Computed values

* h-BN-like AlN with 33.3% Gd substitution on the cation sublattice, layers constrained to be planar, clamped to the wurtzite phase's (0001) plane at -2% biaxial strain, one quasi-random Al32Gd16N48 cell: DFT (PBEsol) (remark: not checked against measurements) energy relative to the wurtzite film 444.6 meV per formula unit
* CF4 adsorbed on W(110), with half a layer of O in threefold hollows (2×1), coverage 0.88 per nm², intact: r²SCAN+rVV10 net Bader charge on the adsorbate -0.02 e, work function change on adsorption -0.09 eV
* SiH2(NHtBu)2 adsorbed on Ru(0001), with a full layer of H in fcc hollows, coverage 0.63 per nm², intact: vdW-DF2 (remark: at best metastable, as a reacted form is lower in r2SCAN+rVV10) shortest bond from adsorbate H to surface Ru 1.68 Å
* (benzene)(1,3-cyclohexadiene)ruthenium adsorbed on amorphous SiO2 with 2.1 OSiMe3 and 2.1 OH per nm², coverage 0.69 per nm², intact: r²SCAN+rVV10 (remark: one small patch, and a learned potential made the glass; the surface is metastable, as it has a lower form) deformation energy of the surface 0.10 eV, deformation energy of the adsorbate 0.01 eV, interaction energy of the deformed adsorbate and surface -0.88 eV, nonlocal dispersion term of the adsorption energy -0.59 eV
* one absorbed water molecule (undissociated or split into a hydroxyl pair) in an amorphous oxide with cation ratio In:Ga:Zn = 3:1:2, at a site beside a void where it rests at charge 0 as two hydroxyls, with O bonded to In at 2.19 Å, In at 2.21 Å, In at 2.27 Å, and O bonded to Zn at 2.03 Å, In at 2.10 Å, Fermi level at the conduction band minimum, against water vapour: HISS (remark: a learned potential made the glass; not checked against measurements, and a related check on crystals missed; without dispersion; one site in one model; includes a lasting rearrangement of the glass) formation energy (charge 0) -1.55 eV
* the gas-phase reaction Mg(acac)2(NH3) → Mg(acac)2 + NH3, acac: acetylacetonato: a collision-limit estimate on CCSD(T)//PBE0-D3(BJ) (remark: not checked against measurements) log10 of an upper bound on the high-pressure rate constant in s⁻¹ (200 °C) 10.3, log10 of an upper bound on the high-pressure rate constant in s⁻¹ (300 °C) 11.3, log10 of an upper bound on the high-pressure rate constant in s⁻¹ (400 °C) 12.0
* single Ru adatom on Mo(110) with 0.25 ML Zr substituted into the top layer: RPBE (remark: the same calculation in r2SCAN+rVV10 missed its lab check on metal adatoms; the added element's arrangement is assumed) adsorption energy from the free atom (negative if bound) -5.862 eV
* Pd5GaP in P4/mmm, r2SCAN structure: HSE06 + Boltzmann transport with a constant mean free path (remark: the same calculation in r2SCAN missed its lab check; the lattice has imaginary phonons at 295 K in one or more functionals; the mean Hall coefficient's sign depends on the scattering that is assumed) ordinary weak-field Hall coefficient at 295 K (negative if electron-like) (field along a) -2.71 ×10⁻¹⁰ m³/C, ordinary weak-field Hall coefficient at 295 K (negative if electron-like) (field along c) -2.54 ×10⁻¹⁰ m³/C, ordinary weak-field Hall coefficient at 295 K (negative if electron-like) (averaged over directions) -2.65 ×10⁻¹⁰ m³/C